Si (Fd-3m), interstitial Ta at the Lomer edge dislocation, Burgers vector 1/2⟨110⟩, line along ⟨110⟩, glide plane (001), core structure: 5/7 ring, one defect per 15.4 Å of line / HSE06 on r2SCAN geometries (remark: not checked against measurements; the crystal between the cell's cores is strongly sheared) / stable q (core site, E_F − E_V = E_g/2): -1 e / most stable charge state in the bulk with the Fermi level at mid-gap: 0.00 e / ε(+1/0) − E_VBM,bulk at the core: 0.32 eV / ε(0/-1) − E_VBM,bulk at the core: 0.43 eV / charge transition level ε(+2/+1) in the bulk, relative to the VBM: 0.38 eV / charge transition level ε(+1/0) in the bulk, relative to the VBM: 0.55 eV